Calculated properties

r2SCAN+rVV10 gives a surface Ir atom (bonded to 9 Ir, and to Zn of the adsorbate; level with the adsorbate-free surface's top heavy atom; one of 3 alike) beside reacted ZnEt2 (split into C2H5Zn (on Ir) and C2H5 (on Ir)) on bare Ir(111) (coverage 0.98 per nm²) (remark: other products may be lower) a shortest Ir-Ir bond distance of 2.69 Å, a maximum bond distance r_max(Ir–Ir) of 2.75 Å and an iridium–zinc bond distance to the adsorbate of 2.58 Å.